Simulation summary

With r²SCAN, we obtain for dimagnesium iron hexahydride (space group Fm-3m, No. 225) a high-frequency dielectric constant of 4.81, an ionic contribution to the dielectric constant of 11.4, a n of 2.19, a birefringence δ of 0.000, a R (below Eg) of 0.139 and an electronic contribution to the polarizability of 8.58 Å³ per formula unit. With r²SCAN, we obtain for radium difluoride (space group Fm-3m, No. 225) a formation enthalpy of -4.07 eV per atom. With HSE, we obtain for ZrPbS3 (space group Pnma, No. 62) a high-frequency dielectric constant of 7.43, a n of 2.73, a birefringence δ of 0.261, a R (below Eg) of 0.215 and an electronic contribution to the polarizability of 20.0 Å³ per formula unit. With HSE, we obtain for titanium orthosilicate (space group F-43m, No. 216) a high-frequency dielectric constant of 2.36, a n of 1.54, a birefringence δ of 0.000, a R (below Eg) of 0.045 and an electronic contribution to the polarizability of 9.14 Å³ per formula unit. Calculations on WSnCu6Se8 (space group F-43m, No. 216) (at 600 K) with r²SCAN yield an ω at 50% κph accumulation of 26 cm⁻¹ and an ω at 90% κph accumulation of 45 cm⁻¹. With r2SCAN+SOC, we obtain for positive charge carriers (holes) in NbMg2LaN4 (space group Pmn2_1, No. 31) a Seebeck coefficient (1e+18 cm⁻³ doping, 600 K) of 742 μV K⁻¹, a Seebeck coefficient (1e+19 cm⁻³ doping, 600 K) of 544 μV K⁻¹, a Seebeck coefficient (1e+20 cm⁻³ doping, 600 K) of 347 μV K⁻¹ and a Seebeck coefficient (1e+21 cm⁻³ doping, 600 K) of 166 μV K⁻¹. Calculations on B6As (space group R-3m) with r²SCAN yield a fixed-lattice dE_VBM/dT at room temperature of 0.10 meV/K, a VBM ZPR (fixed lattice) of 84 meV and a valence band edge shift at room temperature (fixed lattice) of 96 meV. With r2SCAN+SOC, we obtain for Sr2Bi2O2Te3 (space group C2/m) (remark: The undoped crystal's own electrons and holes change the coefficient by 10 μV/K or more up to 10¹⁹ per cm³ at 900 K, and the second set's often at heavier doping and lower temperature too. Those values hang on the gap, and on giving electrons and holes the same relaxation time. r2SCAN usually makes a gap too narrow. HSE06 gives these bands a gap of 0.84 eV) an intrinsic carrier density at 600 K of 8e+16 cm⁻³ and an intrinsic carrier density at 900 K of 1.9e+18 cm⁻³. Calculations on LaFe3(BO3)4 (space group R32) with r2SCAN+U and HSE06 yield a high-frequency dielectric constant of 3.90, a n of 1.97, a birefringence δ of 0.087, a R (below Eg) of 0.107, an electronic contribution to the polarizability of 24.2 Å³ per formula unit and a maximum polar LO phonon wavenumber of 1425 cm⁻¹. With r²SCAN, we obtain for α-SnF2 (space group C2/c) a static dielectric constant κ of 23.0. Calculations on ordered Sr0.375Ca0.625Te (space group R-3m, No. 166) (at 300 K) with r2SCAN+rVV10 yield a lattice thermal conductivity of 5.8 W/(m K), an isotopically pure lattice thermal conductivity of 5.9 W/(m K), a lattice thermal conductivity κL for 100 nm grains of 3.7 W/(m K), a phonon thermal diffusivity Dph of 4.8 mm²/s, a volumetric heat capacity at constant volume of 1.19 MJ/(m³ K) and a heat-capacity-weighted anharmonic linewidth-to-frequency ratio in percent of 1.3. Calculations on TiLu2O5 (space group Pnma, No. 62) with r²SCAN yield a one-dimensional rms displacement of Lu atoms at 298 K of 0.063 Å, a one-dimensional rms displacement of Ti atoms at 298 K of 0.058 Å and a one-dimensional rms displacement of O atoms at 298 K of 0.076 Å. Calculations on BeSiAsP (space group Cc, No. 9) with r²SCAN yield a specific heat (300 K) of 0.550 J/(g K). With r2SCAN+U, we obtain for CrIn2ZnO6 (space group P1, No. 1) a one-dimensional rms displacement of Zn atoms at 0 K of 0.043 Å, a one-dimensional rms displacement of In atoms at 0 K of 0.033 Å, a one-dimensional rms displacement of Cr atoms at 0 K of 0.037 Å and a one-dimensional rms displacement of O atoms at 0 K of 0.054 Å. Calculations on GdBaO3 (space group Imma, No. 74) with r²SCAN yield a per cent change in a-axis length for a unit-cell volume change of 1 per cent of 0.37, a relative change in lattice constant b (%) for a volume expansion of 1% of 0.39 and a percent expansion of the c axis for 1% volume expansion of 0.25. Calculations on LiNbO3-type manganese metatitanate with r2SCAN+U yield a mean on-site interatomic force constant (IFC) for Mn of 139 N/m, a mean on-site interatomic force constant (IFC) for Ti of 350 N/m and a mean on-site interatomic force constant (IFC) for O of 190 N/m. Calculations on In2SeS2 (space group I4_1md, No. 109) (at 300 K) with r2SCAN+rVV10 yield a wavenumber below which modes carry 50% of the heat in a polycrystal with 100 nm grains of 33 cm⁻¹ and a wavenumber below which modes carry 90% of the heat in a polycrystal with 100 nm grains of 143 cm⁻¹. With r²SCAN, we obtain for Cu2SrGeS4 (space group P3_221, No. 154) (remark: signs depend on the cell's orientation) a Pockels coefficient r11 of -0.35 pm/V and a Pockels coefficient r41 of 0.18 pm/V. With r²SCAN, we obtain for ordered Mg2Sn0.5Ge0.5 (space group R-3m, No. 166) (at 600 K) a lattice thermal conductivity κL of an individual 100 nm crystallite along the a axis of 2.4 W/(m K), a lattice thermal conductivity along the b axis within a single 100 nm grain of 2.4 W/(m K) and a lattice thermal conductivity along the c axis within a single 100 nm grain of 2.0 W/(m K). Calculations on InYBr6 (space group C2, No. 5) (at 300 K) with r2SCAN+rVV10 yield a lattice thermal conductivity κL of an individual 100 nm crystallite along the a axis of 0.81 W/(m K), a lattice thermal conductivity along the b axis within a single 100 nm grain of 0.78 W/(m K) and a lattice thermal conductivity along the c axis within a single 100 nm grain of 0.40 W/(m K). Calculations on conduction electrons in ordered Ba0.5Sr0.5Te2 (space group P4/nbm, No. 125) with r2SCAN+SOC (remark: The undoped crystal's own electrons and holes change the coefficient by 10 μV/K or more up to 10¹⁸ per cm³ at 600 K and up to 10¹⁹ at 900 K, and the second set's often at heavier doping and lower temperature too. Those values hang on the gap, and on giving electrons and holes the same relaxation time. r2SCAN usually makes a gap too narrow. HSE06 gives these bands a gap of 0.94 eV) yield a Seebeck coefficient (1e+18 cm⁻³ doping, 900 K) of -85 μV K⁻¹, a Seebeck coefficient (1e+19 cm⁻³ doping, 900 K) of -406 μV K⁻¹, a Seebeck coefficient (1e+20 cm⁻³ doping, 900 K) of -366 μV K⁻¹ and a Seebeck coefficient (1e+21 cm⁻³ doping, 900 K) of -182 μV K⁻¹. With r2SCAN and r2SCAN+rVV10, we obtain for In5P3S3 (space group Pmm2, No. 25) a highest linear electro-optical (Pockels) coefficient of 5.05 pm/V, a maximum n³r of 99.6 pm/V and a maximum n³r/ε with ε along the applied field of 7.30 pm/V. With HSE06+SOC, we obtain for conduction electrons in AuCu3S2 (space group P1, No. 1) a Seebeck coefficient (1e+18 cm⁻³ doping, 300 K) of -429 μV K⁻¹, a Seebeck coefficient (1e+19 cm⁻³ doping, 300 K) of -238 μV K⁻¹, a Seebeck coefficient (1e+20 cm⁻³ doping, 300 K) of -101 μV K⁻¹ and a Seebeck coefficient (1e+21 cm⁻³ doping, 300 K) of -25 μV K⁻¹. With r2SCAN+SOC, we obtain for conduction electrons in LiBrO4·3H2O (space group P6_3mc, No. 186) a Seebeck coefficient (1e+18 cm⁻³ doping, 300 K) of -481 μV K⁻¹, a Seebeck coefficient (1e+19 cm⁻³ doping, 300 K) of -286 μV K⁻¹, a Seebeck coefficient (1e+20 cm⁻³ doping, 300 K) of -116 μV K⁻¹ and a Seebeck coefficient (1e+21 cm⁻³ doping, 300 K) of -29 μV K⁻¹.